{"formula": "calcium gold antimonide (CaAuSb)", "sg": "P63mc", "case": "(11-20) slab, thickness t = 4.6 Å", "xc": "TASK", "computed VBM–CBM gap [eV]": 0.89}
{"formula": "AuGeP2", "sg": "I-42d", "case": "(110) surface, 7.8 Å film", "xc": "r2SCAN+SOC", "conduction band minimum below the vacuum level [eV]": 5.08}
{"formula": "PtNb2S4Se2", "sg": "C2/m", "case": "neutral Pt on the S site (PtS) (next to 3 Nb), 27 atoms/cell", "xc": "rVV10", "mean density of states in a window of roughly ±0.4 eV centred on EF [states/eV per atom]": 0.207}
{"formula": "SrYIr4", "sg": "F-43m", "case": "Lu substituting for Y, 1 in 4", "xc": "mBEEF", "mean density of states in a window of roughly ±0.4 eV centred on EF [states/eV per atom]": 0.782}
{"formula": "intermetallic Pd2Cu2Sn", "sg": "C2/m", "xc": "mBEEF", "mean density of states in a window of roughly ±0.2 eV centred on EF [states/eV per atom]": 0.370}
{"formula": "InAl4P4As", "sg": "R3m", "case": "(11-20) slab, thickness t = 4.0 Å", "xc": "PET-OMAD-S+D3(BJ) (machine-learned potential)", "surface energy per unit area [J/m²]": 0.99}
{"formula": "intermetallic Pt5NiCu6", "sg": "Immm", "case": "(001) slab, thickness t = 5.7 Å", "xc": "PET-OMat-S (machine-learned potential)", "surface energy per unit area [J/m²]": 1.74}
{"formula": "AlB2N3", "sg": "Pm", "case": "Sb on the N site (SbN) (site 4 of 6), substitution level 1/36", "xc": "PBEsol", "remark": "doubtful: the cell isn't fully relaxed", "computed max. energy gap near EF [eV]": 1.197, "computed ε(lowest unoccupied) − ε(highest occupied) [eV]": 1.197}
{"formula": "In2AlAs3", "sg": "Imm2", "case": "(010) surface, 12.6 Å film", "xc": "HSE06@PBE", "computed VBM–CBM gap [eV]": 1.50}
{"formula": "Nb7Mo", "sg": "I4/mmm", "case": "(100) surface, 11.5 Å film", "xc": "HSE06", "remark": "doubtful: it includes the strain energy of another functional's geometry", "surface energy per unit area [J/m²]": 2.38}
{"formula": "LaYS2", "sg": "R-3m", "xc": "r2SCAN+SOC", "remark": "doubtful: it includes the strain energy of another functional's geometry", "ΔHf [eV/atom]": -2.39}
{"formula": "manganese iron silicide (MnFeSi)", "sg": "P3m1", "case": "neutral Si on the Mn site (SiMn) (14-fold site), relative to the pure elements, supercell of 36 atoms", "xc": "r2SCAN+rVV10", "remark": "not the ground state; doubtful", "ΔEf [eV]": -0.14}
{"formula": "Fe4Rh5Zn", "sg": "P4/mmm", "xc": "HISS", "mean density of states in a window of roughly ±0.2 eV centred on EF [states/eV per atom]": 0.206, "spin polarisation in the vicinity of the Fermi level [%]": -17.17, "maximum site-projected spin moment [μ_B]": 3.754}
{"formula": "titanium ruthenium cobalt germanide (TiRuCoGe)", "sg": "F-43m", "xc": "PBEsol", "remark": "without LO-TO splitting", "highest-frequency Γ mode without LO–TO splitting [cm⁻¹]": 249}
{"formula": "intermetallic Zn7Al", "sg": "I4/mmm", "case": "(100) slab, thickness t = 5.8 Å", "xc": "PBEsol", "surface energy per unit area [J/m²]": 1.07}
{"formula": "lanthanum manganese germanide (LaMnGe)", "sg": "P4/nmm", "case": "Ga on the Ge site (GaGe), substitution level 1/8", "xc": "PBEsol", "remark": "doubtful: it relaxed to a cell whose proportions differ from the given one's by over 8%", "mean density of states in a window of roughly ±0.4 eV centred on EF [states/eV per atom]": 0.944, "spin polarisation in the vicinity of the Fermi level [%]": -43.09, "total magnetic moment per cell [μ_B]": 15.15, "maximum site-projected spin moment [μ_B]": 2.091}
{"formula": "Rb2RuCl4Br2", "sg": "I4/mmm", "case": "(100) slab, thickness t = 3.6 Å", "xc": "r2SCAN+SOC", "magnetization M [μB/atom]": 0.22}
{"formula": "Zn8S3O2SeTe2", "sg": "Pmm2", "xc": "r²SCAN", "ΔHf [eV/atom]": -0.85}
{"formula": "Hf2Ti6C5", "sg": "Cm", "xc": "r2SCAN+SOC", "mean density of states in a window of roughly ±0.4 eV centred on EF [states/eV per atom]": 0.460}
{"formula": "wolframite-type InVO4", "sg": "P2/c", "case": "Rh substituting for In, 1 in 4", "xc": "rSCAN", "remark": "doubtful: it includes the strain energy of another functional's geometry", "substitutional energy [eV]": 2.71}
{"formula": "Y3Si", "sg": "Pnma", "case": "(010) surface, 13.6 Å film", "xc": "PBEsol", "computed VBM–CBM gap [eV]": 0.00}
{"formula": "Ge2SbSe3", "sg": "P-1", "case": "neutral Se vacancy (VSe) (next to 3 Ge), 36 atoms/cell", "xc": "r2SCAN+rVV10", "average outward breathing displacement of the defect's nearest neighbours [Å]": -0.204, "largest host-atom relaxation distance [Å]": 0.806}
{"formula": "scandium hafnium nitride (Sc5HfN4)", "sg": "C2/m", "xc": "MACE-MPA-0 (machine-learned potential)", "remark": "without LO-TO splitting", "highest-frequency Γ mode without LO–TO splitting [cm⁻¹]": 501}
{"formula": "WMoS3Se", "sg": "P-3m1", "case": "Br on the S site (BrS) (site 2 of 3), substitution level 1/18", "xc": "HSE06+D3(BJ)", "remark": "doubtful", "total magnetic moment per cell [μ_B]": 0.500, "maximum site-projected spin moment [μ_B]": 0.083}